Calculated properties

Within r2SCAN+rVV10, K3Ce3HgSe8 in C2/m is found to have a degree of transport spin polarisation of 100 %.
cubic GdRuGa$_{3}$ in Pm$\bar{3}$m was studied in r2SCAN meta-GGA, where its imaginary part of the dielectric constant due to interband transitions at 3 eV equals 12 and its imaginary part of the dielectric constant due to interband transitions at 5 eV equals 11.
Within r2SCAN meta-GGA, cubic HfCo$_{3}$B in Pm$\bar{3}$m is found to have a dip position in the reflection spectrum of 620 nm and a reflectivity at the dip wavelength of 48 %.
Within r2SCAN meta-GGA, tetragonal TiTa$_{2}$Ir in P4$_{2}$/mmc is found to have a modulus of the Ti atomic spin moment with SO coupling of 0.35 μB.
trigonal BaAgAu$_{2}$Ga$_{2}$ in P$\bar{3}$m1 was studied in r2SCAN meta-GGA, where its electronic density of states N(E$_{F}$) with SO coupling equals 0.40 per eV per atom.
Within r2SCAN meta-GGA, tetragonal Zr$_{2}$MnSi$_{2}$ in P4/mbm is found to have a partial DOS of Zr 4d states at E$_{F}$ per eV and Zr atom of 0.74, a partial DOS of Mn 3d states at E$_{F}$ per eV and Mn atom of 0.83 and a partial DOS of Si 3p states at E$_{F}$ per eV and Si atom of 0.089.
Within r2SCAN+U, rhombohedral CrWF$_{6}$ in R$\bar{3}$ is found to have an average chromium spin moment with its induced spin polarisation included of 3 μB and an average tungsten spin moment with its induced spin polarisation included of 3 μB.
monoclinic CdSn$_{2}$O$_{2}$Br$_{2}$ in C2/m was studied in r2SCAN+rVV10, where its m$_{e}$* at 12° from a equals 0.30 mₑ, its electron effective mass along [010] equals 0.42 mₑ and its electron effective mass at 12° from c* equals 1.5 mₑ.
tetragonal Sc$_{3}$FeZn$_{2}$ in P4/mmm was studied in r2SCAN meta-GGA, where its mass density equals 4.97 g/cm^3.
Within r2SCAN meta-GGA, cubic La$_{12}$Co$_{6}$Cu in Im$\bar{3}$ is found to have a J$_{s}$ of 0.017 T and a spin polarization at E$_{F}$ of -3 %.
trigonal BaGeTeO$_{6}$ in P312 was studied in r2SCAN meta-GGA, where its energy separation ΔE to the next valence band equals 0.03 eV.
Within r2SCAN meta-GGA, tetragonal Hf$_{4}$NiAs in I422 is found to have a bulk modulus of 143 GPa.
RuBi4 in P4/nbm was studied in r2SCAN+rVV10, where its average interband ε₂ between 800 and 2500 nm equals 41.
trigonal CsKNaAs in P$\bar{3}$m1 was studied in r2SCAN+rVV10, where its energy separation ΔE to the next valence band equals 0.00 eV.
VMo2Si in P42/mmc was studied in r2SCAN meta-GGA, where its DOS at the Fermi level equals 0.49 per eV per atom.
C20H36Sn2 in P-1 was studied in r2SCAN+rVV10, where its band gap pressure coefficient equals 125 meV/GPa, its theoretical bandgap volume deformation potential α$_{V}$ equals -1.32 eV, its theoretical logarithmic volume derivative of the minimum direct bandgap equals -1.24 eV and its bulk modulus (K) equals 10.5 GPa.